Simulation summary

With MS-PBEl, we obtain for hexagonal Er-V compound ErV2 [#191] (remark: doubtful) a density of states N(E) averaged over approximately EF ± 0.2 eV of 1.132 states/eV per atom. With PET-MAD-S 1.6 (machine-learned potential), we obtain for trigonal PbInAlF6 (lead indium aluminum fluoride) [#149] a minimum optical phonon frequency ω_min at the Γ point (imaginary modes negative) of -76.41 cm^-1. Calculations on orthorhombic TiBr2I2 [#65] (strained +5.4% in shear between [001] and [100]) with SCAN yield a directional harmonic mean hole mass ⟨1/mh*⟩⁻¹ of 1.536 mₑ. Calculations on triclinic C10H10Cl2HgN6O2 [#2] (external pressure of 1.5 GPa) with r2SCAN+D3(BJ) yield a minimum optical phonon frequency ω_min at the Γ point (imaginary modes negative) of 24.27 cm^-1. With r2SCAN, we obtain for orthorhombic Ti-Ga compound Ti3Ga4 [#71] (uniaxially strained by +2% along [100]) a longest Ga–X distance (X = first-shell neighbor) of 3.132 Å and a strain averaged over the two transverse directions of -0.524 %. Calculations on orthorhombic Ag-Bi compound AgBi [#51] (at the lattice parameters of CuBi) with rev-vdW-DF2 yield a mean distance to the closest neighbouring atom of 2.751 Å and an average distance from the Ag site to the atoms in its nearest-neighbour shell of 2.938 Å. With optB86b-vdW, we obtain for orthorhombic Mo-Co-Rh compound Mo2Co5Rh [#38] (+3% (010) biaxial strain) a density of states N(E) averaged over approximately EF ± 0.2 eV of 0.829 states/eV per atom, a spin polarisation of the electronic states near the Fermi level of -2.33 % and a maximum local spin moment of 0.527 Bohr magnetons. With PBEsol, we obtain for FeBiO4 [I41/a] (at 6 GPa) a density of states N(E) averaged over approximately EF ± 0.4 eV of 0.400 states/eV per atom, a spin polarisation of the electronic states near the Fermi level of 51.89 % and a maximum local spin moment of 2.189 Bohr magnetons. Calculations on Ga5B3N7As [P3m1] with rev-vdW-DF2 yield a density of states N(E) averaged over approximately EF ± 0.4 eV of 0.098 states/eV per atom. Calculations on orthorhombic SnO (tin oxide) [#64] with LDA yield a calculated minimum vertical band gap of 1.699 eV. In experiments on SnO (P4/nmm), the smallest direct gap is 2.27 eV. Calculations on cubic La-Cu-Bi compound La3Cu3Bi4 [#220] with PBEsol0 yield a calculated minimum vertical band gap of 1.232 eV. Calculations on monoclinic Ag2As2SeS [#7] with rev-vdW-DF2 yield a density of states N(E) averaged over approximately EF ± 0.4 eV of 0.440 states/eV per atom.